[HSE06] Al2Co8MoW (space group P3m1) (remark: doubtful): ΔEf = -0.07 eV per atom
[PBEsol+D3(BJ)] GaB2Sb3 (space group Imm2) (remark: doubtful: it includes the strain energy of another functional's geometry): ΔEf = 0.30 eV per atom
[RPA@r2SCAN] AsBiTe3 (space group R3m): ΔEf = -0.09 eV per atom
[PBEsol] As2In5N3 (space group R3m): ΔEf = 0.11 eV per atom
[MS-PBEl] Te2Zr3 (space group I4/mmm) (remark: doubtful: it includes the strain energy of another functional's geometry): ΔEf = -0.77 eV per atom
[rMS-RPBEl] Au2In2Sb (space group P-3m1): ΔEf = -0.15 eV per atom
[r2SCAN] GeRu3Si2Zr3 (space group P-62m), P-62m-type order, 42% pairs of dissimilar atoms: ΔEf = -0.96 eV per atom
[r2SCAN] CoFeTaTi (space group F-43m): ΔEf = -0.23 eV per atom